Simulation summary

compound, symmetry, case, theory, remark, computed electronic band gap [eV], experiment
Ba3 Hf1 Mn1 O9 Ti1, P3m1, -, DFT-PBEsol, -, 1.35, -
TiWN2, P3m1, "(11-20) surface, 4.6 Å film", hybrid DFT (HSE06), doubtful, 0.25, -
arsenopyrite-type rhodium diphosphide, P2₁/c, "(1 0 0) surface plane, 15.8 Å film", hybrid DFT (HSE06), -, 0.34, "bulk RhP2 (P21/c): optical gap = 1.0 eV (powder, 298 K, approximate, diffuse reflectance)"
Ag9Cu, P4/m, "(110) surface, 9.0 Å film", HISS, -, 0.00, -